Simulation summary

When the N₃H₁₂MgZn₄In₂F₁₅ (111̄) surface (C2) is calculated with r2SCAN, the E_surf is 0.4 J/m2. We ran r2SCAN+rVV10 on Y4ScN5 (C2/m) and found that its formation enthalpy is -2.0 eV/atom. When Ba₃V₆O₁₉ (P1) is calculated with r2SCAN0, the mean atomic volume is 15 Å3/atom. We ran r2SCAN on the (20-21) surface of CoV3N4 (P63/mmc) and found that its E_surf is 2.8 J/m2. When divanadium phosphide (Pnma) is calculated with r2SCAN, the K_0 is 219 GPa. We ran r2SCAN on the (110) surface of KTl3Cr2V2Cl10F2 (P1) (remark: perhaps lowered by a distortion) and found that its E_surf is 0.4 J/m2. We ran r2SCAN on Li₅Ag₃Be₄F₁₆·4H₂O (P1) and found that its E_ST(h⁺) is 1.79 eV and its depth of the hole polaron level is 3.69 eV. We ran HSEsol on ordered Cd₀.₇₅Zn₀.₂₅Te (P4̄3m) and found that its formation enthalpy is -0.5 eV/atom.